DFT results

a free-standing (001) film of 6 cation layers cut from monoclinic (P21/c) ZrO2, 2×1 cell, bare, doped with 1 Mg for Zr and 1 O vacancy per 54 Å² cell, dopants in the outermost cation layer
functional: one-shot HSE06 on r2SCAN+rVV10 orbitals and geometries
remark: the same calculation in r2SCAN+rVV10 missed its lab check; the doped film is only metastable with the dopants in the middle
segregation energy from the film center, negative if favorable: -1.370 eV per Mg

a free-standing (001) film of 6 cation layers cut from monoclinic (P21/c) HfO2, 2×1 cell, bare, doped with 1 Mg for Hf and 1 O vacancy per 53 Å² cell, dopants in the second cation layer
functional: PBEsol on r2SCAN+rVV10 geometries
remark: the same calculation in r2SCAN+rVV10 missed its lab check
segregation energy from the film center, negative if favorable: -0.988 eV per Mg